Calculated properties

| Compound | Symmetry | Method | Result |
|---|---|---|---|
| Ga2BaSiS6 | P1 | r²SCAN | hole effective mass mh* at 21° to the [111] axis 1.1 m_0; hole effective mass mh* at 16° to the [10−1] axis 3.5 m_0; hole effective mass mh* at 20° to the [1−11] axis 4.2 m_0 |
| Al3Sr2Ge | P-6m2 | r²SCAN | shear modulus of elasticity 32.2 GPa; elastic modulus 78.3 GPa; lateral contraction ratio ν 0.22; mass density 3.38 g/cm³; bulk modulus 44.3 GPa; universal anisotropy index (5G_V/GR + KV/KR − 6) 0.21 |
| YCo2Ni | R-3m | r²SCAN | volume dependence of the magnetic moment, ∂ln m/∂ln V 0.98; bulk modulus 129 GPa |
| (VO)2(SeO3)2·5H2O | C2/c | r2SCAN+U+rVV10 | hull distance 0.0 meV per atom; mass density 2.95 g/cm³ |
| Ag6MnBr12 | R-3 | r2SCAN+U+rVV10 | dNN(Ag–Br) 2.60 Å; dNN(Mn–Br) 2.63 Å |
| AgCu5Y6 | Cmmm | r²SCAN | mean atoms-in-molecules (AIM) charge on Y 1.52 e; mean atoms-in-molecules (AIM) charge on Cu -1.51 e; mean atoms-in-molecules (AIM) charge on Ag -1.58 e |
| Ca3Mg2Au3 | P63/mcm | r²SCAN | worst-axis ρ0λ 18.9 ×10⁻¹⁶ Ω m² |
| Ga5IrZr3 | P-62m | r²SCAN | Fermi-level DOS projected onto Zr 4d orbitals (per eV per Zr atom) 0.69; Fermi-level DOS projected onto Ir 5d orbitals (per eV per Ir atom) 0.22; Fermi-level DOS projected onto Ga 4s orbitals (per eV per Ga atom) 0.009; Fermi-level DOS projected onto Ga 4p orbitals (per eV per Ga atom) 0.099 |
| Pt3NiSc2Si4 | P-4m2 | r²SCAN | intraband plasma frequency 3.60 eV; rms band velocity at the Fermi level 4.06 ×10⁵ m/s; resistivity–mean free path product (ρλ) 18.0 ×10⁻¹⁶ Ω m²; minimum plasma energy ħω_p 3.29 eV; maximum plasma energy ħω_p 4.15 eV; resistivity–mean free path product along the best axis 14.4 ×10⁻¹⁶ Ω m² |
| ZnPt3Ni2 | P4/mmm | r²SCAN | B0 213 GPa |
| Ce3BaK2O8 | R3m | r²SCAN | conduction-band effective mass parallel to the ab plane 42 m_0 |
| zircon-type PaSiO4 | - | r²SCAN | unsigned on-site spin magnetic moment (Pa, w/ SOC) 0.75 μ_B |